First-principles data

α-alumina in R3̄c, no. 167, Sc on the Al site (Sc_Al), charge +1, spin 1/2, about C1 symmetry, nucleus: Al with 6 O at 1.84 to 1.97 Å, 1.92 Å from the atom with the most spin; HSE06 hybrid DFT (remark: the isotropic part lacks core polarization); isotropic ²⁷Al HFCC -14.0 MHz; axial part b of the aluminum-27 hyperfine interaction (A∥ = A_iso + 2b) 0.91 MHz
H-covered Si(001)-2×1, reaction GeH3SiH3(g) + H* → GeH3* + SiH4(g) (exchange with a surface group; the molecule's Ge atom gives one of its own H atoms to the leaving group, and takes the surface's) at a surface Si atom, 2.36 nm² cell; r2SCAN+rVV10; length of the newly formed Ge–Si bond in the product 2.37 Å; length of the newly formed Ge–H bond in the product 1.53 Å
amorphous gallium zinc oxide with an atomic Ga:Zn ratio of 5:1, O atom (bonded to 2 Ga and 1 Zn; 3.19 Å from the defect) at interstitial H (charge -1; as H on metal; nearest metals Ga at 1.7 Å, Ga at 1.8 Å, Ga at 2.8 Å, Ga at 3.0 Å and Ga at 3.6 Å); HSE06 on r2SCAN geometries (remark: such values missed their lab check; a learned potential made the glass; usually not the lowest form at this charge; includes a lasting rearrangement of the glass); ¹⁷O C_Q 5.28 MHz
bare monoclinic HfO2(001), surface Hf atom (bonded to 5 O, and to N of the adsorbate; 0.6 Å below the adsorbate-free surface's top heavy atom; one of 2 alike) beside reacted Ta(NMe2)5 (split into C8H24N4Ta (on Hf and O) and C2H6N (on Hf)), coverage 0.95 per nm²; r2SCAN on r2SCAN+rVV10 geometries (remark: the surface is metastable, as it has a lower form; includes a rearrangement of the slab; other products may be lower); Bader effective charge of hafnium in the ground state 2.57 e; Bader charge on Hf in the core-hole state, including the charge of the hole 2.67 e; CLS_max − CLS_min for Hf 4f7/2 over like atoms (initial state) 0.30 eV
pristine monoclinic ZrO₂(1̄11), intact adsorbed GaEt3, areal coverage of 0.75 per square nanometer; r2SCAN on r2SCAN+rVV10 geometries; adsorbate-induced vacuum level shift relative to the adsorbate-free surface 0.03 eV
Hf(NH)Cl₂* → HfCl₂* + NH* on Hf/N-terminated HfN(100); harmonic transition-state theory on r2SCAN+rVV10//rev-vdW-DF2 (remark: the same calculation in rev-vdW-DF2 missed its lab check on barriers); lg(k_fwd/s⁻¹) at 200 °C -9.7; lg(k_fwd/s⁻¹) at 300 °C -5.7; lg(k_fwd/s⁻¹) at 400 °C -2.8; log10(k_rev/s⁻¹) at 300 °C, per site at unit coverages 6.8
hydroxylated β-Ga₂O₃(010) (5.8 terminal OH/nm², 5.8 bridging OH/nm²), O atom (in C5H7O2; bonded to C, and to Ga of the surface; accepting an H bond from O) of reacted acetylacetone (enol) (split into C5H7O2 (on Ga) and H (on O)), areal coverage of 0.73 per square nanometer; r2SCAN+rVV10 (remark: other products may be lower); oxygen–carbon bond length 1.28 Å; oxygen–gallium bond distance to the surface 2.04 Å; d(H···A) of the H-bond accepted from O 2.13 Å; height relative to the topmost heavy atom of the surface before adsorption -0.3 Å
rutile GeO2 in P42/mnm, Ni on Ge's site, charge -2, spin 1, about D2h symmetry, nucleus: Ge with 6 O at 1.80 to 1.93 Å, 3.43 Å from the atom with the most spin, mean of 4 alike; HSE06 hybrid DFT; ⁷³Ge quadrupolar coupling constant 34.2 MHz; EFG asymmetry parameter η 0.58; Voronoi spin population of the atom 0.002 electrons; Ns↑ − Ns↓ in the atom's PAW sphere 0.001 electrons; spin-up minus spin-down p occupation in the atom's PAW sphere 0.001 electrons